Calculated properties

NbS2Br2, Te atom occupying a Br lattice site in a sheet, 1 in 12 | DFT (PBEsol) | net spin magnetic moment per cell 1 μB | largest atomic spin magnetic moment 0.378 μB